DFT results

In<sub>2</sub>Ni<sub>3</sub>Se<sub>2</sub> shandite / r²SCAN / plasma energy (a): 3.5 eV / plasma energy (c): 2.5 eV